DFT results

- h-BN (No. 194), -1.5% (0001) biaxial strain: vdW-DF (remark: doubtful) harmonic mean of the directional hole effective masses 1.150 m0
- Li₇NbO₆ (No. 146), +2% (0001) biaxial strain: vdW-DF-cx harmonic mean of the directional hole effective masses 1.242 m0
- calcite CaCO₃, under +2.25% shear between [11̄00] and [0001]: DFT-PBEsol (remark: doubtful) harmonic mean of the directional hole effective masses 2.479 m0
- Zn5S4Se (R3m): r2SCAN+D4 harmonic mean of the directional hole effective masses 0.430 m0